CaAu₂O₆ in P3̄1m | r2SCAN | bulk modulus 108 GPa
Sn₂AsS in R3̄m | PBEsol | bulk modulus 67 GPa
Cu₃Hg₂Ga₃Sn₄Se₁₆ in P4̄ | r2SCAN | bulk modulus 35 GPa
YPd3B in Pm-3m | r2SCAN | bulk modulus 154 GPa
LaSmTa₂O₈ in C2 | r2SCAN | bulk modulus 146 GPa
InSnBi in I41md | r2SCAN+rVV10 | bulk modulus 52 GPa
CsTiO(NO₃)₃ in P2₁ | r2SCAN | bulk modulus 7 GPa
W₃B₅ in R32 | r2SCAN | bulk modulus 347 GPa
CaLaAgSb₂ in Cmc2₁ | r2SCAN | bulk modulus 46 GPa
LaPt₂O₄ in P4₂/mmc | r2SCAN | bulk modulus 105 GPa
GdAu₃O₆ in C2/c | r2SCAN | bulk modulus 109 GPa
Hf(TeO₃)₂ in R3̄ | r2SCAN+rVV10 | bulk modulus 17 GPa